Calculated properties

With DFT-HSE06, we obtain for monoclinic (P21/c) HfO2 with La on 12.5% of the cation sites and Mo on 6.25% of the cation sites (stress-free, one quasi-random Hf26La4Mo2O64 cell) (remark: not checked against measurements; the monoclinic phase is strongly distorted) a smallest pseudocubic lattice constant of 5.147 Å, a length of the middle pseudocubic axis of 5.212 Å and a max(apc, bpc, cpc) of 5.499 Å.

With DFT-r2SCAN, we obtain for an O atom (bonded to 3 Ga; 3.36 Å from the defect) at an O vacancy with one H 2.0 Å away (charge -1; as H on metal; the missing O was bonded to 1 In and 2 Ga; the metals nearest to the vacant site are Ga at 1.5 Å, In at 1.6 Å, Ga at 2.3 Å, Ga at 3.3 Å and Zn at 3.6 Å) in amorphous In-Ga-Zn-O (In:Ga:Zn = 1:4:1) (remark: not checked against measurements; a learned potential made the glass; metals trap two of the electrons, and in HSE06 such forms are almost never as stable as charge +1; without the cell's charged background, about 0.2 eV higher per unit of positive charge; with the core hole its sign may differ) an initial-state O 1s core-level shift (CLS) from the mean O binding energy in the defect-free film of 0.03 eV and an initial-state contribution to the O 1s binding energy shift, referenced to the same atom with no defect present of 0.03 eV.

Calculations on a chromium-for-aluminum substitution (Cr_Al) in wurtzite AlN (charge 0, spin 3/2, about Cs symmetry, nucleus: Al with 4 N at 1.85 to 1.90 Å, 3.15 Å from the atom with the most spin, mean of 2 alike) with r2SCAN on HSE06 geometries (remark: the isotropic part lacks core polarization) yield an isotropic ²⁷Al HFCC of 5.44 MHz and an axial part b of the aluminum-27 hyperfine interaction (A∥ = A_iso + 2b) of 0.53 MHz.

With harmonic transition-state theory on RPBE//rev-vdW-DF2, we obtain for the surface reaction HCOOH_ads → HCOO_ads + H_ads on Rh(211) with 9.4 × 10¹⁴ cm⁻² of preadsorbed CO (periodic surface cell of 1.07 square nanometres) (remark: the reactant is unbound in this method, so this means little) a base-10 logarithm of the forward reaction rate constant in s⁻¹ at 200 °C of -1.2, a base-10 logarithm of the forward reaction rate constant in s⁻¹ at 300 °C of 1.1 and a base-10 logarithm of the forward reaction rate constant in s⁻¹ at 400 °C of 2.7.

With r2SCAN+rVV10, we obtain for a shorted MIM capacitor with a wurtzite Al₀.₆₇Sc₀.₃₃N(0001) dielectric and Mo(110) electrodes (8 cation planes thick, ordered alloy with zigzag chains of the rarer cation, bcc Mo strained to fit the film, single domain, with In in place of all the outermost cations at its top interface, polarized toward the top interface) (remark: not checked against measurements; an interface reacted) an out-of-plane polarization Pz of the film's central structure, evaluated at zero field with the nonpolar layered hexagonal phase as the reference of 106.2 μC cm⁻², a displacement field D in the middle of the film of 106.9 μC cm⁻² and an out-of-plane lattice strain in the center of the film relative to bulk under the same in-plane strain of 0.2 %.

Calculations on the gas-phase conversion of NbF₅ to Nb(PH₂)F₄ via protonolysis by PH₃ with release of HF with ωB97X-D3(BJ) yield a Nb-P bond length in the first product (bond formed by the reaction) of 2.48 Å, a Nb–P Mayer bond order in the first product (new bond) of 1.12, a q_Hirshfeld(Nb) in product 1 of 0.99 e, a d(H–F) of the new bond in the second product of 0.93 Å and a H-F Mayer BO (bond formed, product 2) of 0.97.

Calculations on the reaction O-H* + AlMe3 → O-AlMe2* + CH4 (first ligand exchange) on OH/H-terminated Ge(100)-(2×1), one of each per dimer, with all OH groups on the same side of the dimer row (1.28 nm² simulation cell) with r2SCAN+rVV10 yield an interatomic distance of the newly created Al-O bond in the reaction product of 1.75 Å.

Calculations on the gallium-vacancy pair (Ga_In–V_In) in cubic In₂O₃ (6-fold O-coordinated In site (mean distance 2.18 Å) and 6-fold O-coordinated In site (mean distance 2.19 Å), total magnetic moment 1 μB for q = -2 and 0 μB for q = -3, metastable configuration for q = -2) with DFT-r2SCAN (remark: one charge is never the lowest (negative U); the host also self-traps holes; such energies were too low in their lab check) yield a vertical emission energy for recombination of a valence band hole with the defect in charge state -3 of 0.75 eV.

Calculations on an O atom (bonded to 2 In and 2 Zn; 2.90 Å from the defect) at interstitial H (charge +1; as a hydroxyl; nearest metals In at 2.6 Å, In at 2.6 Å, In at 2.6 Å, In at 2.7 Å and Zn at 2.8 Å) in non-crystalline In-Zn oxide of metal composition In:Zn = 2:1 with DFT-r2SCAN (remark: not checked against measurements; a learned potential made the glass; includes a lasting rearrangement of the glass; without the cell's charged background, about 0.2 eV higher per unit of positive charge; with the core hole its sign may differ) yield an initial-state O 1s core-level shift (CLS) from the mean O binding energy in the defect-free film of 0.48 eV and an initial-state contribution to the O 1s binding energy shift, referenced to the same atom with no defect present of 0.61 eV.

With RPBE//rev-vdW-DF2, we obtain for the reaction Ru(MeCp)2* → Ru(MeCp)* + (MeCp)* on Ru(0001) precovered with 7.5 O per nm² (periodic surface cell of 1.59 square nanometres) (remark: DFT didn't follow the whole path; the reactant is unbound in this method, so this means little) an intrinsic activation energy of the surface step, from the adsorbed reactant of 2.06 eV.

Calculations on Ta on Zr's site next to interstitial H in monoclinic ZrO2 (P21/c) (charge +1, spin 1/2, about C1 symmetry, nucleus: O with 1 H at 1.92 Å, 1 Ta at 2.06 Å and 2 Zr at 2.10 to 2.17 Å, 2.06 Å from the atom with the most spin) with r2SCAN on HSE06 geometries (remark: this charge is never the stable one) yield an eQV_zz/h at the ¹⁷O nucleus of -1.59 MHz and an atomic spin population (Voronoi partitioning) of 0.035 electrons.

Calculations on Cu(CH3C(O)CHC(CH2)O) adsorbed on Al/Cu-terminated η2-CuAl(001) (axes b < c < a) with rev-vdW-DF2 yield a smallest bond length between Cu of the adsorbate and Al of the surface of 2.41 Å, a shortest bond between an Cu atom of the adsorbate and an Cu atom of the surface of 2.44 Å, a smallest bond length between C of the adsorbate and Al of the surface of 2.17 Å, a smallest bond length between O of the adsorbate and Al of the surface of 1.87 Å, a maximum C–C bond distance in the adsorbate of 1.49 Å and a length of the longest Cu-O bond within the adsorbed species of 2.22 Å.

With rev-vdW-DF2, we obtain for a bilayer of α-In₂Se₃-type In₂S₃, top layer fourfold side down and bottom layer fourfold side up, sliding from AcBbA BcCaB to AcBbA CaAbC stacking (biaxially strained by -2%, stacking written from the bottom layer up, anion sites capitalized) (remark: not checked against measurements) a 2D elastic tensor component C11 of one layer of 85.8 N/m and a 2D elastic tensor component C12 of one layer of 36.1 N/m.

With r2SCAN+rVV10, we obtain for EtOH adsorbed on bare α-Al2O3(1-102) (coverage 0.82 per nm², intact) an adsorption-induced deformation energy of the surface of 0.39 eV, an adsorbate distortion energy of 0.16 eV, an adsorbate-surface interaction energy E_int at the adsorbed geometry of -2.49 eV and an Ec^nl contribution to E_ads of -0.30 eV.

Calculations on the reaction YCl3(DME)* + 3 H* (on O) → Y vacancy holding 3 H + YCl3(DME)(g) (DME = 1,2-dimethoxyethane) at a top Y atom (originally bonded to 5 O) on bare bixbyite Y₂O₃(111) surface (in-plane supercell area: 1.94 nm2) with ωB97M-V//r2SCAN+rVV10 (remark: not checked against measurements; a state may be metastable) yield an energy required for desorption of the etch product of 6.88 eV.

Calculations on the exchange reaction GaHF₂(g) + SiH₄(g) → GaH₂F(g) + SiH₃F(g) with ωB97X-D3(BJ) yield a ΔSr(T = 298 K, P = 1 bar) of 9.3 J/(mol K) and a ΔZPE of reaction of 0.9 kJ/mol.

Calculations on vacancy-compensated Li-doped Pca2₁ Hf₀.₅Zr₀.₅O₂, Li on 6.25% of cation sites and vacancies on 4.69% of O sites (σ = 0, Hf₁₅Zr₁₅Li₂O₆₁ SQS (one configuration), homogeneous P reversal through P4_2/nmc) with r2SCAN+rVV10 (remark: the polar phase is strongly distorted) yield a transition-state cell volume normalised by the number of cation sites of 33.50 Å3 and a computed energy band gap (at the transition state) of 4.44 eV.

With LAK ΔSCF on r2SCAN geometries, we obtain for a Ga atom (neighbours O at 1.82, 1.91 and 1.95 Å; H at 1.57 Å; nearest metal Zn at 2.97 Å; 1.57 Å from the defect) at an O vacancy with one H 2.7 Å away (charge -1; as H on metal; the missing O was bonded to 1 In, 1 Ga and 1 Zn; the metals nearest to the vacant site are Zn at 1.8 Å, In at 1.8 Å, In at 2.8 Å, In at 2.9 Å and Ga at 3.1 Å) in amorphous In-Ga-Zn-O (In:Ga:Zn = 4:2:3) (remark: not checked against measurements; a learned potential made the glass; metals trap two of the electrons, and in HSE06 such forms are almost never as stable as charge +1; without the cell's charged background, about 0.2 eV higher per unit of positive charge) a Ga 2p binding energy relative to the average for gallium in the defect-free film of 0.09 eV.

Calculations on the band of the Si-O stretch of OH bonded to Si (mixed with the motion of the slab's own bonds; the higher in wavenumber of 2 such; 3 modes per cell) at the reacting site after the step O-MoCl4* + BEt3 → O-MoEtCl3* + BEt2Cl (earlier: MoCl5 binds at O-H and loses Cl as HCl) on α-cristobalite SiO₂(101) surface with 4.9 single silanol groups per nm² (slab model with a cell area of 1.6 nm²) with r2SCAN+rVV10 (remark: the product may have lower forms) yield a mean internuclear distance r of the bonds taking part in the stretch of 1.620 Å, a bond-projected interatomic force constant in Cartesian coordinates of 27.7 eV/Å² and a share of the assigned vibration in the band of 65 %.

Calculations on a ferroelectric Pca2_1 Hf₀.₅Zr₀.₅O₂(001) film sandwiched between Mo(110) electrodes under short-circuit conditions (8 cation planes thick, ordered alloy, bcc Mo strained to fit the film, abrupt single-domain model, polarization counted from cubic fluorite, with Hf in place of all the outermost cations at its top interface) with RPBE on r2SCAN+rVV10 geometries (remark: not checked against measurements; such voltages were far off in lab checks, mostly with the wrong sign) yield a Vbi at D = 0 (top electron barrier minus bottom) of -0.07 V.

With optB88-vdW//rev-vdW-DF2, we obtain for H transfer from adsorbed H₂O₂ to adsorbed acac, giving Hacac* + OOH*, on Co(0001) (Hacac: acetylacetone (enol), acac: acetylacetonate) (remark: the same calculation in rev-vdW-DF2 missed its lab check; only an estimate, as no saddle converged; a reactant or product has no intact minimum; further bonds break past the saddle) a transition-state energy relative to the separately adsorbed reactants of 0.66 eV.

With r2SCAN with HSE06 band edges, we obtain for a niobium-for-lead substitution (Nb_Pb) in ordered PbZr₀.₅Ti₀.₅O₃ (R3m) (3a site, CN = 9 (O), d_avg = 2.77 Å) (remark: less sure for a partly filled d or f shell; a charge may not be stable; the host's gap is unsure) a (0/-) acceptor level above the valence band of 3.31 eV and a (0/-) acceptor level below the conduction band of 0.57 eV.

With r2SCAN-D4//ωB97X-D3(BJ), we obtain for the gas-phase protolysis InFI2 + HI → InI3 + HF an enthalpy change from reactants to products at 298 K of -73.8 kJ/mol.

With DD-PBE0 on HSE06 geometries, we obtain for the beryllium-lithium pair (Be_Ga–Li_Ga) in monoclinic Ga₂O₃ (charge -2, spin 1/2, on the Ga site with 4 O at a mean 1.84 Å and the Ga site with 6 O at a mean 2.00 Å, about C1 symmetry, nucleus: O with 1 Be at 1.66 Å and 2 Ga at 1.93 Å, 2.6 Å from the atom with the most spin) an isotropic ¹⁷O HFCC of -6.37 MHz, an anisotropic ¹⁷O hyperfine coupling constant b (A∥ = a + 2b) of -7.24 MHz, an eQV_zz/h at the ¹⁷O nucleus of 4.77 MHz and an atomic spin population (Voronoi partitioning) of 0.039 electrons.